| compound | case | method | remark | net Mo growth per cycle (100 °C) [atoms/nm²] |
|---|---|---|---|---|
| Mo(EtBz)2/N₂H₄ thermal ALD process for Mo on Mo(111) | doses: 10 Pa for 2 s then 100 Pa for 10 s, with 5 s purges, PhEt: ethylbenzene | a mean-field microkinetic model on r2SCAN+rVV10//rev-vdW-DF2 (worse than guessing on published processes) | this model missed its lab check; the precursor already loosens a ligand as it lands; the model has no sink for the precursor's carbon, so any that stays limits growth; saturation is unsure, as dense layers rebuild the surface; self-limited growth, with solid MoN favoured; the precursor alone deposits more if its residues can form a compound; not yet steady; growth that counts as self-limited may still rise with the dose | 9.4 |